Computed values

The reaction O-H* + AlBr3 → O-AlBr2* + HBr (first ligand exchange) on hydroxylated m-HfO2(-111) (2.3 terminal OH nm⁻², 2.3 bridging OH nm⁻²) (1.31 nm² supercell) was studied in r²SCAN+rVV10 (remark: other bonds change too; the saddle covers only part of the step; the saddle may be that of another motion; charges from the smooth valence density), where its net charge on the reacting H atom from Bader analysis of the transition state equals 0.66 e, its net charge on the reacting Al atom from Bader analysis of the transition state equals 2.35 e and its net charge on the reacting Br atom from Bader analysis of the transition state equals -0.76 e.

The reaction O-H* + Sn(tBu)(NMe2)3 → O-Sn(tBu)(NMe2)2* + HNMe2 (first ligand exchange) on bixbyite In2O3(111) with a bridging hydroxyl coverage of 3.4 OH/nm² (1.78 nm² surface cell) was studied in r²SCAN+rVV10, where its qB(reacting H, TS) equals 0.58 e, its qB(reacting Sn, TS) equals 2.02 e and its qB(reacting N, TS) equals -1.18 e.